First-principles data

Mg-Ir compound MgIr$_{3}$ [Imm2, orthorhombic]; r2SCAN; distance from magnesium to the furthest atom in its first coordination sphere 2.813 Å
MgCdSSe [Pmm2], +0.8% biaxial strain in the (010) plane; r2SCAN; distance from magnesium to the furthest atom in its first coordination sphere 2.564 Å; strain along the (010) plane normal -0.751 %
Mg2BrI3 [Pm], -1.5% uniaxial strain along [010]; HSE06+D3; distance from magnesium to the furthest atom in its first coordination sphere 2.922 Å; average transverse strain 0.352 %
Mg$_{4}$Se$_{3}$Te [Cm, monoclinic], -0.5% strain applied along the [010] axis; r2SCAN; distance from magnesium to the furthest atom in its first coordination sphere 2.760 Å; average transverse strain 0.170 %
magnesium cadmium zinc selenide MgCd$_{2}$ZnSe$_{4}$ [Pm, monoclinic], pressure: 1 GPa; r2SCAN; distance from magnesium to the furthest atom in its first coordination sphere 2.605 Å; ΔV/V -1.786 %
Mg3V2O8 [Cmce], +1.2% uniaxial strain along [001]; r2SCAN; distance from magnesium to the furthest atom in its first coordination sphere 2.136 Å
magnesium zinc oxide Mg$_{3}$Zn$_{2}$O$_{5}$ [C2/m, monoclinic], under biaxial strain of +0.75% in the (010) plane; HSE06; distance from magnesium to the furthest atom in its first coordination sphere 2.131 Å; strain along the (010) plane normal -0.418 %
magnesium cadmium mercury sulfide MgCd$_{2}$HgS$_{4}$ [Pm, monoclinic], +2.4% strain applied along the [001] axis; r2SCAN; distance from magnesium to the furthest atom in its first coordination sphere 2.475 Å; average transverse strain -0.855 %
magnesium zinc oxide Mg$_{4}$ZnO$_{5}$ [Immm, orthorhombic], pressure: 6 GPa; r2SCAN; distance from magnesium to the furthest atom in its first coordination sphere 2.085 Å; ΔV/V -3.166 %
SrMg2Ti2O7 [Imm2], at 4 GPa; r2SCAN; distance from magnesium to the furthest atom in its first coordination sphere 2.182 Å; ΔV/V -2.719 %
barium magnesium oxide BaMg$_{2}$O$_{3}$ [Immm, orthorhombic], under biaxial strain of -2.25% in the (010) plane; PBEsol; distance from magnesium to the furthest atom in its first coordination sphere 2.139 Å; strain along the (010) plane normal 1.715 %
MgPb2I6 [C2/m], -1.5% uniaxial strain along [010]; r²SCAN+D3(BJ); distance from magnesium to the furthest atom in its first coordination sphere 2.979 Å; average transverse strain 0.395 %
Mg$_{6}$Ga$_{3}$Si$_{2}$Ge [C2, monoclinic], under biaxial strain of -1.6% in the (001) plane; r2SCAN; distance from magnesium to the furthest atom in its first coordination sphere 2.928 Å; strain along the (001) plane normal 1.046 %
Co-Rh-Ni-Mg compound Co$_{2}$RhNi$_{3}$Mg$_{6}$ [Immm, orthorhombic], under biaxial strain of +1% in the (001) plane; r2SCAN; distance from magnesium to the furthest atom in its first coordination sphere 2.650 Å; strain along the (001) plane normal -0.608 %